First-principles data

- tetragonal HgCdSn₂P₄ [I-4]: r2SCAN+rVV10 magnetization M 0.00 μB/atom
- orthorhombic Cs₄CdPdTe₄ [Ibam]: r2SCAN+rVV10 magnetization M 0.00 μB/atom
- HfW2Re [Fm-3m]: r²SCAN magnetization M 0.00 μB/atom
- tetragonal InGaAl₂S₄ [I422]: r²SCAN magnetization M 0.00 μB/atom